Calculated properties

Ir4Ge3 (I4/mmm) was studied in r²SCAN, where its theoretical band gap equals 0.00 eV.
Within r²SCAN, CuZrO3 (P-1) is found to have a theoretical band gap of 0.07 eV.
RhHfO2(BO3) (P-1) was studied in r²SCAN, where its theoretical band gap equals 1.73 eV.
Cu3SiTe (R-3m) was studied in r2SCAN+rVV10, where its theoretical band gap equals 0.00 eV.
KCuWS4 (I-4) was studied in HSE06, where its theoretical band gap equals 2.29 eV.
Within G0W0 with spin-orbit coupling, tetragonal zircon BiVO4 is found to have a theoretical band gap of 3.95 eV.
Within r2SCAN+rVV10, Rh3V2O10 (P-421m) is found to have a theoretical band gap of 0.00 eV.
Within r2SCANh, CaHfSe3 (Pnma) is found to have a theoretical band gap of 1.86 eV.
YCu3As2 (P4/nmm) (without spin polarization) was studied in r²SCAN, where its theoretical band gap equals 0.00 eV.
Be3As4Se (P-4m2) was studied in HSE06, where its theoretical band gap equals 0.73 eV.
Er2Mn3Ru4B6 (R-3m) was studied in r²SCAN (remark: 4f levels left out), where its theoretical band gap equals 0.00 eV.
Within HSE06, ReSi18N30H11 (P1) is found to have a theoretical band gap of 1.80 eV.